Simulation summary

Calculations on the reaction Si-H + H2S → Si-SH + H2 of one molecule with one Si-H bond in hydrogenated a-Si containing 10 atomic percent hydrogen (represented by H12Si108) (one 1.49 Å Si–H bond picked for a low transition state, attacked Si bonded to 1 H and 3 Si, leaving H bonded to 1 Si) with transition-state theory on r2SCAN+rVV10 (remark: not checked against measurements; a learned potential made the glass; other bonds change too; some cells of the glass have a lower form; no tunnelling or back reaction) yield a log10 of the rate per bond in s⁻¹ (in equilibrium with the gas at 1 bar, 400 °C) of -3.2 and a log10 of the rate per bond in s⁻¹ (in equilibrium with the gas at 1 bar, 900 °C) of 1.2.
With transition-state theory on r2SCAN+rVV10, we obtain for the reaction Ti-O + H2S → Ti-SH + H-O of one molecule with one Ti-O bond in TiO2 glass (one site selected for a low-lying transition state and product, d(Ti–O) = 2.08 Å, ∠Ti–O–Ti = 143°, attacked Ti with 5 O neighbors, leaving O with 2 Ti) (remark: not checked against measurements; a learned potential made the glass; other bonds change too; may be several orders of magnitude too high; the search is unsure in glasses with a metal; the attacked bond doesn't fully break; includes a lasting rearrangement of the glass; no tunnelling or back reaction) a log10 of the rate per bond in s⁻¹ (in equilibrium with the gas at 1 bar, 25 °C) of -8.1.
With transition-state theory on r2SCAN+rVV10, we obtain for the reaction Ta-O + H2S → Ta-SH + H-O of one molecule with one Ta-O bond in Ta2O5 glass (for one 1.94 Å Ta–O bond selected for low product energy, attacked Ta coordinated by 6 O, leaving O by 2 Ta, Ta–O–Ta angle 133°) (remark: not checked against measurements; a learned potential made the glass; other bonds change too; may be several orders of magnitude too high; the search is unsure in glasses with a metal; the attacked bond doesn't fully break; a higher saddle may lie on the way; no tunnelling or back reaction) a log10 of the rate per bond in s⁻¹ (in equilibrium with the gas at 1 bar, 25 °C) of -58.5.
With transition-state theory on r2SCAN+rVV10, we obtain for the reaction Si-N + HCl → Si-Cl + H-N of one molecule with one Si-N bond in Hf2Si2O5N2 glass (attack on Si bonded to 3 O and 1 N, at one 1.7 Å bond chosen for a low-energy TS, the leaving N linked to 2 Si and 2 Hf with angles of 88°, 121° and 142° to that bond) (remark: not checked against measurements; a learned potential made the glass; may be several orders of magnitude too high; the search is unsure in glasses with a metal; the highest of 2 saddles; the attacked bond doesn't fully break; no tunnelling or back reaction) a log10 of the rate per bond in s⁻¹ (in equilibrium with the gas at 1 bar, 25 °C) of -7.7.
Calculations on the reaction Ge-Se + H2O → Ge-OH + H-Se of one molecule with one Ge-Se bond in amorphous GeSe (at one 2.37 Å bond picked as typical, with the attacked Ge bonded to 2 Se and 2 Ge, and the leaving Se to 2 Ge at an angle of 107° to the bond) with transition-state theory on r2SCAN+rVV10 (remark: not checked against measurements; a learned potential made the glass; other bonds change too; the highest of 2 saddles; no tunnelling or back reaction) yield a log10 of the rate per bond in s⁻¹ (in equilibrium with the gas at 1 bar, 400 °C) of -6.7 and a log10 of the rate per bond in s⁻¹ (in equilibrium with the gas at 1 bar, 900 °C) of -1.9.
Calculations on the reaction Si-O + HCl → Si-Cl + H-O of one molecule with one Si-O bond in amorphous HfSiO4 (at one 1.62 Å bond picked as typical, with the attacked Si bonded to 4 O, and the leaving O to 2 Si at an angle of 138° to the bond) with transition-state theory on r2SCAN+rVV10 (remark: not checked against measurements; a learned potential made the glass; other bonds change too; may be several orders of magnitude too high; the search is unsure in glasses with a metal; rough, as the saddle's unstable mode wasn't resolved; the attacked bond doesn't fully break; no tunnelling or back reaction) yield a log10 of the rate per bond in s⁻¹ (in equilibrium with the gas at 1 bar, 25 °C) of -25.7.
With transition-state theory on r2SCAN+rVV10, we obtain for the reaction Si-O + HCl → Si-Cl + H-O of one molecule with one Si-O bond in Al2SiO5 glass (for one representative 1.63 Å Si–O bond, attacked Si coordinated by 4 O, leaving O by 2 Si, Si–O–Si angle 137°) (remark: not checked against measurements; a learned potential made the glass; other bonds change too; the search is unsure in glasses with a metal; includes a lasting rearrangement of the glass; no tunnelling or back reaction) a log10 of the rate per bond in s⁻¹ (in equilibrium with the gas at 1 bar, 400 °C) of -9.1 and a log10 of the rate per bond in s⁻¹ (in equilibrium with the gas at 1 bar, 900 °C) of -3.0.
Calculations on the reaction Si-OH + CH3OH → Si-OCH3 + H2O of one molecule with one Si-OH bond in amorphous SiO2 containing one OH for every six silicon atoms (simulated as Si36O75H6) (one typical bond, r(Si–O) = 1.61 Å, CN(attacked Si) = 4 O, CN(leaving O) = 1 H + 1 Si, θ at O = 123° relative to the bond) with transition-state theory on r2SCAN+rVV10 (remark: not checked against measurements; the glass is a bond-switching model; other bonds change too; may be several orders of magnitude too high; no tunnelling or back reaction) yield a log10 of the rate per bond in s⁻¹ (in equilibrium with the gas at 1 bar, 25 °C) of -14.6.